Calculated properties

Compound; Symmetry; Case; Functional; Remark; Isotropic on-site force constant of Si [eV/Å²]
zinc-blende GaSb; F-43m; Si on Ga's site, charge +1; GGA-PBEsol; the host's gap nearly or wholly closes in this functional; 9.3